Calculated properties

compound & space group & system & method & result \\
\hline
Y2Au3Ge & Pmm2 & - & DFT-r2SCAN & electronic DOS in a window of about ±0.4 eV centered on the Fermi energy 0.429 states/eV per atom \\
WAl5 & P6322 & - & DFT (LDA) & electronic DOS in a window of about ±0.4 eV centered on the Fermi energy 0.200 states/eV per atom \\
D019 Ti3Sn & P63/mmc & - & DFT (LDA) & electronic DOS in a window of about ±0.4 eV centered on the Fermi energy 1.278 states/eV per atom \\
Zr3Ti3GeSi2 & P31m & neutral vacancy on the Zr sublattice, cell size N_atoms = 27 & DFT-r2SCAN & electronic DOS in a window of about ±0.4 eV centered on the Fermi energy 0.763 states/eV per atom \\
Ta4W3Ru & Pmmm & neutral vacancy on the Ta sublattice (next to 8 W), cell size N_atoms = 32 & r2SCAN+rVV10 & electronic DOS in a window of about ±0.4 eV centered on the Fermi energy 0.584 states/eV per atom \\
VRuCoNi & Pmmm & Ag atom occupying a Ru lattice site, 25% Ag doping & DFT (LDA) & electronic DOS in a window of about ±0.4 eV centered on the Fermi energy 0.992 states/eV per atom; spin polarisation near the Fermi level -7.78 %; cell spin magnetic moment 1.934 μB; maximum local spin moment 0.481 μB \\
Rh3Bi2S2 & I213 & Se substituting for S, 1 in 8 & DFT-r2SCAN & electronic DOS in a window of about ±0.4 eV centered on the Fermi energy 0.475 states/eV per atom \\
NbSn2S6 & R-3 & - & vdW-DF & electronic DOS in a window of about ±0.4 eV centered on the Fermi energy 0.272 states/eV per atom \\
Hf2Ta3Ge4 & P21/c & - & DFT-PBEsol & electronic DOS in a window of about ±0.4 eV centered on the Fermi energy 0.366 states/eV per atom \\
Ca6InO8 & Fm-3m & neutral H interstitial, 30-atom cell & DFT-PBEsol & electronic DOS in a window of about ±0.4 eV centered on the Fermi energy 0.507 states/eV per atom \\
Ta5WMo6 & Immm & - & DFT-r2SCAN & electronic DOS in a window of about ±0.4 eV centered on the Fermi energy 0.599 states/eV per atom \\
Nb3SiC & Cmcm & - & SG4 & electronic DOS in a window of about ±0.4 eV centered on the Fermi energy 0.433 states/eV per atom \\